Compound; Space group; Method; Density of states N(E) averaged over approximately EF ± 0.2 eV [states/eV per atom]
SrCu2O3; #65; HSE; 0.218